According to hybrid DFT (HSE06), a substitutional Sb atom next to a substitutional Pt atom in diamond cubic Si (charge 0, spin 1/2, about Cs symmetry, nucleus: Sb with 3 Si at 2.52 to 2.53 Å and 1 Pt at 2.55 Å, part of the defect, 2.55 Å from the atom with the most spin) has an atomic f spin population ρ$_f$ (PAW sphere) of 0.001 electrons.